{"formula": "Tl4Cu3O4Br2", "sg": "P4/mmm", "xc": "r²SCAN+rVV10", "E_f [eV/atom]": -0.74}
{"formula": "LiMgAgC4", "sg": "Cm", "xc": "r2SCAN meta-GGA", "computed minimum direct band gap [eV]": 2.62}
{"formula": "NbVC2", "sg": "I41/amd", "case": "no spin", "xc": "r2SCAN meta-GGA", "E_f [eV/atom]": -0.51}
{"formula": "Ca3Pt2", "sg": "R-3", "xc": "r2SCAN meta-GGA", "net magnetic moment μ [μB per atom]": 0.00}
{"formula": "HfZrO2S2", "sg": "R3m", "xc": "r²SCAN+rVV10", "E_f [eV/atom]": -2.78}
{"formula": "NaNiF4", "sg": "Cmc21", "xc": "r²SCAN+U", "net magnetic moment μ [μB per atom]": 0.00}
{"formula": "Na3Mn2OsO6", "sg": "Fddd", "xc": "r2SCAN meta-GGA", "computed minimum direct band gap [eV]": 0.41}
{"formula": "calomel (HgCl)", "xc": "HSE06 hybrid DFT", "computed bandgap energy [eV]": 3.44, "expt.": "band gap 3.5 eV"}